{"formula": "TcCl3", "sg": "C2/m", "case": "at 300 K", "xc": "r²SCAN+rVV10", "lattice thermal conductivity within one 100 nm grain (a) [W/(m K)]": 6.1, "lattice thermal conductivity within one 100 nm grain (b) [W/(m K)]": 6.9, "lattice thermal conductivity within one 100 nm grain (c) [W/(m K)]": 1.2}